First-principles data

[r2SCAN+D3(BJ)] Hf2Pt2S3Se5 (Cm): average volume per atom = 22.1 A^3/atom
[rev-vdW-DF2] CdZnSnSe4 (I-4), Sb incorporated on the Sn sublattice, 1 out of 5 (remark: doubtful: the moment doesn't fit the electron count, so bands are partly filled on this k-mesh): total spin moment per cell = 0.738 μB, largest atomic spin magnetic moment = 0.088 μB
[r²SCAN] ordered InAs0.75Sb0.25 (P1), neutral O interstitial, 32-atom cell, chemical potentials of the pure elements: defect formation energy = -0.97 eV
[r²SCAN] SrLa2Sn2(100) slab (P4/mbm), 13.5-Å-thick slab: DOS within ~0.2 eV of E_F = 0.626 states/eV per atom
[HSE] Mo3RuN4 (P-6m2), Nb incorporated on the Mo sublattice (site 1 of 4), with 16.7% niobium (remark: doubtful: a reported test of magnetic order or of stability may not show what is said of it): DOS within ~0.4 eV of E_F = 0.363 states/eV per atom
[DFT-LDA] Ti2NiAl(100) slab (I4/mmm), 8.2-Å-thick slab: vacuum work function = 4.14 eV
[DFT-LDA] TiRhAs(110) slab (F-43m), 8.2-Å-thick slab: electron affinity χ = 4.32 eV
[r²SCAN] Sc2Rh5GaB2 (P4/mbm), neutral Ga-on-Rh antisite defect (14-fold site), 40-atom cell, chemical potentials of the pure elements: defect formation energy = 2.24 eV
[PET-OMat-S (machine-learned potential)] Fe3Co4Pt2Ni (P4mm), neutral Ni monovacancy, 40-atom cell, chemical potentials of the pure elements: defect formation energy = 1.10 eV
[GGA-PBEsol] Zr4CN(110) slab (I41md), 10.8-Å-thick slab: DOS within ~0.2 eV of E_F = 0.771 states/eV per atom
[GGA-PBEsol] Ba4Au3, (10-11)-oriented slab, thickness ≈ 9 Å: vacuum work function = 2.44 eV
[GGA-PBEsol] Mo2FeB2 (P4/mbm), C incorporated on the B sublattice, 1 out of 12: DOS within ~0.4 eV of E_F = 0.570 states/eV per atom, spin polarization near E_F = -25.14 %, total spin moment per cell = 9.965 μB, largest atomic spin magnetic moment = 1.577 μB